- rhombohedral Sc₂SeTe₂ in R3̄m, +0.8% equibiaxial strain in (0001): HSE06 computed Eg 0.95 eV
- MoZrTi2O8 in P422, at 1.5 GPa: HSE06 computed Eg 1.78 eV
- rhombohedral SiBr₃ in R3̄, keeping the SiI₃ lattice: mTASK computed Eg 6.30 eV
- orthorhombic Sn₄S₃Te in Cmmm, P = 2 GPa: PBEsol computed Eg 0.00 eV